[r²SCAN] BaLaZr3Os2SnS [I4/mmm] (remark: the magnetic order is undecided): net magnetic moment μ = 0.00 Bohr magnetons per atom
[r²SCAN] Ti₆Ni₁₇Ge₄Si₃ [I4/mmm]: density = 7.61 g/cc, formation energy with respect to competing phases = 90 meV per atom, cohesive energy = 5.06 eV atom⁻¹, N(EF) = 0.79 per eV per atom